crystal & case & functional & remark & result \\
\hline
aqueous-phase reaction of Ge(OH)$_3$-OH with HF and H$_3$O⁺ that breaks the Ge–O bond & 3 further explicit waters, etchant at 1 mol/L, its parts already together, associative path & ωB97M-V/SMD//B3LYP-D4 & this method missed its lab check & continuum solvation part of the Gibbs energy barrier at 25 °C 58.9 kJ/mol; zero-point part of the Gibbs energy barrier at 25 °C 9.0 kJ/mol; thermal enthalpy part of the Gibbs energy barrier at 25 °C -2.5 kJ/mol \\
Zr–O bond scission in aqueous Zr(OH)$_3$-OZr(OH)$_3$, a molecular model of ZrO$_2$, by H2O with the aid of NH$_3$ & 3 further explicit waters, etchant at 1 mol/L, hydrolysis & ωB97M-V/SMD//B3LYP-D4 & this method missed its lab check; rough, as its top isn't a saddle; the metal has fewer neighbors than in many solids, so may react far more easily than its film; the metal may hold too few waters; ωB97M-V's barriers on metals are below measured ones; forms with a further bridge, which can be much lower, were left out & continuum solvation part of the Gibbs energy barrier at 25 °C -1.2 kJ/mol; zero-point part of the Gibbs energy barrier at 25 °C 1.5 kJ/mol; thermal enthalpy part of the Gibbs energy barrier at 25 °C 0.6 kJ/mol; entropic (-TΔS) part of the Gibbs energy barrier at 25 °C -2.7 kJ/mol \\
cleavage of the Ge–Si bond by aqueous OH⁻ in the Ge(SiH$_3$)$_2$F-SiH$_3$ cluster model of SiGe & 3 further explicit waters, etchant at 1 mol/L, associative path & ωB97M-V/SMD//B3LYP-D4 & this method missed its lab check; ωB97M-V's barriers for Ge and SiGe are far above those from measured etch rates & continuum solvation part of the Gibbs energy barrier at 25 °C 20.2 kJ/mol; zero-point part of the Gibbs energy barrier at 25 °C -15.1 kJ/mol \\